First-principles data

Crystal	Space group	System	Method	Remark	Result	observed
Ba2MgSb2	Ibam, no. 72	-	r2SCAN+rVV10 and r2SCAN	-	average ħω_LO 17 meV	-
FePO4 (ferric phosphate)	Pbca, no. 61	-	r2SCAN+U and HSE06	-	static dielectric constant 5.2	-
CuSbS2 (copper antimony disulfide)	Pnma, no. 62	-	r2SCAN+rVV10	has imaginary modes	largest imaginary phonon frequency -15 cm^-1; upper limit of the phonon spectrum 341 cm^-1	-
Cd2MgO3	Cc, no. 9	-	r2SCAN meta-GGA	-	NLO coefficient d_powder 16.9 pm/V; maximum SHG coefficient d for parallel pump and harmonic polarizations 29.1 pm/V; Miller's delta 0.407 pm/V	-
FLiNaNiO4P	P21/c, no. 14	calculated at 600 K	r2SCAN+U	-	frequency below which phonons contribute 50% of κL in 100 nm grains 68 cm^-1; frequency below which phonons contribute 90% of κL in 100 nm grains 331 cm^-1	-
layered perovskite strontium pyroniobate	Cmc21, no. 36	-	r2SCAN meta-GGA	-	vibrational frequency with the highest IR intensity 168 cm^-1; integrated molar absorption coefficient of the strongest IR band 3242 km/mol; total integrated IR intensity 15467 km/mol; largest ωLO among the polar modes 867 cm^-1	-
Ag2CaS4Sn	I-42m, no. 121	hole carriers	r2SCAN + SOC	-	Seebeck coefficient S at T = 600 K and doping concentration 1e+18 cm⁻³ 737 μV/K; Seebeck coefficient S at T = 600 K and doping concentration 1e+19 cm⁻³ 539 μV/K; Seebeck coefficient S at T = 600 K and doping concentration 1e+20 cm⁻³ 345 μV/K; Seebeck coefficient S at T = 600 K and doping concentration 1e+21 cm⁻³ 175 μV/K	-
H-type lanthanum disilicate	-	Si 2p core-level photoemission, reference: silicon, in space group 227	r2SCAN meta-GGA	-	VBM-referenced binding energy (BE) 99.04 eV; core-level shift (CLS) 0.25 eV; core-level shift in the initial-state approximation -1.80 eV; core-hole screening contribution to the binding energy shift 2.05 eV	-
BaZrSi3O9 (barium zirconium silicate)	P-6c2, no. 188	-	r2SCAN meta-GGA	-	ordinary index of refraction no (E ⊥ c) 1.687; refractive index nc (E ∥ c) 1.696	refractive index = 1.679 (bazirite, at 589 nm, in the basal plane, natural mineral), refractive index = 1.685 (bazirite, at 589 nm, along c, synthetic)
Cu2HgS4Sn	Pmn21, no. 31	-	r2SCAN meta-GGA	-	phonon band center 179 cm^-1; Debye temperature ΘD based on the mean phonon frequency ⟨ω⟩ 343 K; widest phononic band gap 74 cm^-1; zero-point vibrational energy 33.2 meV per atom; cV(298 K) 0.321 J/(g K)	-
Cu2S4TiZn	I-42m, no. 121	-	r2SCAN + SOC	The undoped crystal's own electrons and holes change the coefficient by 10 μV/K or more up to 10¹⁸ per cm³ at 600 K and up to 10¹⁹ at 900 K, and the second set's often at heavier doping and lower temperature too. Those values, of which some even have their sign reversed, hang on the gap, and on giving electrons and holes the same relaxation time. r2SCAN usually makes a gap too narrow. HSE06 gives these bands a gap of 1.64 eV	intrinsic conductivity per unit relaxation time (σ/τ) at T = 600 K 0.0064 ×10¹⁸ per Ω m s; intrinsic conductivity per unit relaxation time (σ/τ) at T = 900 K 0.13 ×10¹⁸ per Ω m s	-
ordered InSe0.75S0.25	P63mc, no. 186	-	r2SCAN meta-GGA	signs depend on the cell's orientation	NLO coefficient d31 -4.79 pm/V; NLO coefficient d33 -0.31 pm/V	-
ZnMnIn2O6	R3	-	r2SCAN+U and HSE06	-	maximum thickness-shear-mode (TSM) coupling coefficient k² 7.9 %; maximum e31,f 0.93 C/m²; maximum harvesting FOM (e31,f)²/(ε_0ε_r) 6.8 GPa	-
ordered MgTe0.75Se0.25	P-4m2, no. 115	n-type carriers	PBEsol on HSE06 bands + SOC	-	highest phonon energy ħω_max 38 meV	-
AgF3Rb	I4/mcm, no. 140	-	r2SCAN meta-GGA	-	nearest-neighbour bond length d(Ag–F) 2.11 Å; nearest-neighbour bond length d(Rb–F) 3.08 Å	-
ordered W0.25Mo0.75Te0.5Se1.5	P3m1, no. 156	calculated at 600 K	r2SCAN+rVV10	-	cutoff frequency for 50% of the phonon heat transport 65 cm^-1; cutoff frequency for 90% of the phonon heat transport 118 cm^-1	-
MgMnS4Zn2	I-42m, no. 121	-	r2SCAN and HSE06	-	static dielectric constant 7.6	-
Sm4O4Se3	Amm2	electrons	r2SCAN + SOC	-	(S²σ/τ)_max at T = 300 K 18 ×10¹⁰ W/(m K² s); (S²σ/τ)_max at T = 600 K 47 ×10¹⁰ W/(m K² s); (S²σ/τ)_max at T = 900 K 77 ×10¹⁰ W/(m K² s)	-
Cu2CdGeSe4 (copper cadmium germanium selenide)	Pmn21, no. 31	calculated at 300 K	r2SCAN meta-GGA	-	lattice component of thermal conductivity (κl) 3.5 W m-1 K-1; κ_lat without phonon-isotope scattering 3.5 W m-1 K-1; lattice thermal conductivity at a crystallite size of 100 nm 1.6 W m-1 K-1; phonon thermal diffusivity Dph 2.1 mm²/s; isochoric heat capacity Cv 1.71 MJ/(m³ K); heat-capacity-weighted anharmonic phonon linewidth as a percentage of frequency 3.5	-
ordered Sr0.5Ca0.5O	R-3m, no. 166	calculated at 300 K	r2SCAN meta-GGA	-	κph ∥ a 8.6 W m-1 K-1; b-direction phonon thermal conductivity kph 8.6 W m-1 K-1; lattice thermal conductivity along [001] 8.4 W m-1 K-1	-
TeSe3O	P1	holes	HSE06 + SOC	-	Seebeck coefficient S at T = 300 K and doping concentration 1e+18 cm⁻³ 492 μV/K; Seebeck coefficient S at T = 300 K and doping concentration 1e+19 cm⁻³ 298 μV/K; Seebeck coefficient S at T = 300 K and doping concentration 1e+20 cm⁻³ 129 μV/K; Seebeck coefficient S at T = 300 K and doping concentration 1e+21 cm⁻³ 43 μV/K	-
CrN4Zn3	Pmn21, no. 31	-	r2SCAN meta-GGA	-	largest linear electro-optic coefficient 2.06 pm/V; largest EO figure of merit n³r 50.1 pm/V; largest n³r divided by the dielectric constant along the field 2.75 pm/V	-
Mg3O7Sn2	Cmc21, no. 36	-	r2SCAN meta-GGA	has imaginary modes	largest imaginary phonon frequency -88 cm^-1; upper limit of the phonon spectrum 742 cm^-1; ωLO,max at Γ 742 cm^-1	-
CaGe3S4	Cmcm, no. 63	n-type carriers	HSE06 + SOC	-	Seebeck coefficient S at T = 600 K and doping concentration 1e+18 cm⁻³ -536 μV/K; Seebeck coefficient S at T = 600 K and doping concentration 1e+19 cm⁻³ -344 μV/K; Seebeck coefficient S at T = 600 K and doping concentration 1e+20 cm⁻³ -194 μV/K; Seebeck coefficient S at T = 600 K and doping concentration 1e+21 cm⁻³ -102 μV/K	-